Computed values

Compound, Symmetry, Case, Functional, Remark, Result
NbAs, I4_1md, "free-standing (001) nanofilm (thickness 1.18 nm), 8 atomic layers, unlike faces with the top one Nb-terminated, with 8.3 O atoms/nm² adsorbed in an ordered layer on the top face, 300 K, current along the more conductive in-plane <100> axis", DFT (r2SCAN), not checked against measurements, width-normalized ballistic conductance at ΔEF = -0.2 eV 5.74 G₀/nm; width-normalized ballistic conductance at ΔEF = -0.1 eV 5.21 G₀/nm; width-normalized ballistic conductance at ΔEF = +0.1 eV 3.71 G₀/nm; width-normalized ballistic conductance at ΔEF = +0.2 eV 3.79 G₀/nm
Mo5Si3, I4/mcm, "Cl on the Si site (ClSi), the 8h Si site", RPBE + defect scattering theory, not checked against measurements, "Δρ0,avg/c in the dilute limit 28.3 μΩ cm per at.%"
interstitial O in amorphous In-Ga oxide (In:Ga = 1:1), -, "at a site where it rests at charge 0 as a peroxide ion, with O bonded to Ga at 1.93 Å, Ga at 1.94 Å, and O bonded to Ga at 1.98 Å, In at 2.15 Å", HISS, "a learned potential made the glass; not checked against measurements, and a related check on crystals missed; a single hole may be bound too weakly; one site in one model; includes a lasting rearrangement of the glass", effective Hubbard correlation energy U of the defect -0.47 eV
Gd-doped wurtzite AlN with Gd on 8.33% of cation sites, -, "(0001) film at -3% biaxial strain, one quasi-random Al44Gd4N48 cell, lowest unconstrained path found for polarization reversal in 48 formula units", DFT (PBEsol), not checked against measurements, activation barrier for ferroelectric switching 74.4 meV per formula unit
amorphous In-Ga-Zn oxide (In:Ga:Zn = 3:2:1), -, "O atom (bonded to 1 In, 1 Ga and 1 Zn; 3.24 Å from the defect) at an O vacancy (charge +2; the missing O was bonded to 4 In; nearest metals In at 2.4 Å, In at 2.6 Å, In at 2.6 Å, In at 2.7 Å and Ga at 3.8 Å)", LAK on r2SCAN geometries, such values missed their lab check; a learned potential made the glass, NQCC C_Q for ¹⁷O 3.56 MHz
"OH- and H-passivated Si(100)-2×1 (one of each per dimer, OH lining one side of the row and H the other)", -, "surface Si atom (bonded to H and 2 Si, and to C of the adsorbate; 1.4 Å below the adsorbate-free surface's top heavy atom) beside reacted acetylacetone (enol) (inserted into a surface Si-Si bond), coverage 0.85 per nm²", HSE06 ΔSCF on r2SCAN+rVV10 geometries, other products may be lower, Si 2p3/2 XPS binding energy referred to the vacuum level of the surface before adsorption and calibrated to a single measured peak 104.13 eV; ΔBE(Si 2p3/2) vs. the substrate peak 0.44 eV
"monoclinic ZrO2, space group P21/c, doped with lutetium (6.25% of cation sites) and containing 1.56% compensating oxygen vacancies", -, "stress-free, one quasi-random Zr30Lu2O63 cell", r2SCAN+rVV10, not checked against measurements, orientationally averaged ε∞ 4.81
amorphous In-Ga-Zn oxide (In:Ga:Zn = 2:1:1), -, "Zn atom (bonded to 4 O; 3.01 Å from the defect) at an O vacancy holding one H (charge +1; as H on metal; the missing O was bonded to 1 Ga and 2 Zn; nearest metals Ga at 1.9 Å, Zn at 2.0 Å, Zn at 2.8 Å, Zn at 3.0 Å and Zn at 3.3 Å)", HSE06 on r2SCAN geometries, such values missed their lab check; a learned potential made the glass, nuclear quadrupole coupling constant C_Q of ⁶⁷Zn -19.7 MHz
Ru(0001) with one hcp-bound O atom per four top-layer Ru atoms (2×2 periodicity), -, "C atom (bonded to 3 H and C) of intact adsorbed BuNH2, coverage 0.99 per nm²", r2SCAN ΔSCF on r2SCAN+rVV10 geometries, not checked against measurements; the hole is probably overscreened in this small cell, "core-level C 1s binding-energy shift (relative to C bonded to 3 H and C in gaseous BuNH2, after adding the adsorbate-free surface's work function) -0.70 eV; final-state (screening) part of the C 1s shift (relative to C bonded to 3 H and C in gaseous BuNH2, after adding the adsorbate-free surface's work function) -1.55 eV"
perovskite-type SrTiO3 co-doped on the Ti sublattice with 1 Y and 1 Nb per 8 formula units, -, "lowest arrangement found, stress-free, space group P1, pseudocubic axes a ≤ b ≤ c", DFT (PBEsol), "not checked against measurements; the cell is polar, so this may be a frozen ferroelectric's response; omits the quantum motion that keeps real SrTiO3 non-polar; includes local shifts around the defects", ionic polarisation using formal charges 24.9 μC cm⁻²
SiCl4 on Si-terminated TaSi2(10-12), -, -, detailed balance with unit sticking on r2SCAN+rVV10//rev-vdW-DF2, the same calculation in rev-vdW-DF2 missed its lab check on binding energies, "desorption rate constant at 200 °C, log10(k/s⁻¹) 11.8; desorption rate constant at 300 °C, log10(k/s⁻¹) 12.4; desorption rate constant at 400 °C, log10(k/s⁻¹) 12.8"
amorphous Si3N4 with 4.3 NH2 and 4.3 NH per nm², -, "reaction N-H* + Si(nBu)(OH)3 → N-Si(nBu)(OH)2* + H2O (Si(nBu)(OH)3 = butyltrihydroxysilane), 1.16 nm² cell", HSE06-D3(BJ)//r2SCAN+rVV10, r2SCAN+rVV10 missed its lab check on barriers; its edge-sharing tetrahedra may be unusually reactive; one patch of a glass that a learned potential made; the slab has a lower form, transition-state energy relative to the adsorbed state 1.62 eV; transition-state energy referenced to the reactants at infinite separation 0.08 eV